{"formula": "Y3MgN", "sg": "Pm-3m", "xc": "r2SCAN", "highest phonon energy [meV]": 51}
{"formula": "tetragonal YPt2B2C (yttrium platinum borocarbide)", "sg": "I4/mmm", "xc": "PBEsol + spin-orbit coupling", "highest phonon energy [meV]": 170}
{"formula": "YCu4Al", "sg": "Cmmm", "xc": "r2SCAN", "highest phonon energy [meV]": 45}
{"formula": "orthorhombic Co1 Si2 Y1", "sg": "Cmcm", "xc": "r2SCAN", "highest phonon energy [meV]": 53}